Calculated properties

Formula & Theory & Result \\
\hline
1L-MoSeTe/1L-BiI$_{3}$ & HSE06 with r2SCAN's spin-orbit shift & theoretical band gap of BiI$_{3}$ 2.164 eV; theoretical band gap of MoSeTe 1.592 eV \\
PtSe2 on SnSe2 & HSE06 with r2SCAN's spin-orbit shift & theoretical band gap of SnSe$_{2}$ 1.452 eV; theoretical band gap of PtSe$_{2}$ 1.741 eV \\
ZnPS3 on phosphorene & HSE06 with r2SCAN's spin-orbit shift & theoretical band gap of phosphorene 1.554 eV; theoretical band gap of ZnPS$_{3}$ 3.430 eV \\
ZrNBr on In2Se3-oct & HSE06 with r2SCAN's spin-orbit shift & theoretical band gap of In$_{2}$Se$_{3}$-oct 1.504 eV; theoretical band gap of ZrNBr 2.579 eV \\